DFT (PBEsol) gives a single Mo adatom on Mo(110) under 3% of biaxial tension (remark: not checked against measurements) an activation energy for adatom hopping along the easiest direction of 0.614 eV.
DFT (PBEsol) gives a single Ir adatom on Cu(111) under 1.5% of biaxial compression (remark: not checked against measurements) an activation energy for adatom hopping along the easiest direction of 0.097 eV.
r²SCAN+rVV10 gives C/W₂N(001) (single adatom, clean surface, tetragonal β-Mo₂N structure type) (remark: this method missed its lab check on barriers; the adatom is metastable, as it's lower once it enters or rearranges the surface; the slab's magnetism may be an artefact; the surface is metastable, as it has a lower form) an activation energy for adatom hopping along the easiest direction of 1.227 eV.
r²SCAN+rVV10 gives a single Ge adatom on clean Si(100)-p(2×2) with buckled dimers (remark: this method missed its lab check on barriers; the search for paths was incomplete; a lower route may have been missed; probably depends on the cell's size; assumes that the spin changes freely along the path) an activation energy for adatom hopping along the easiest direction of 0.669 eV and a hopping diffusion barrier along the second easiest direction of 0.940 eV.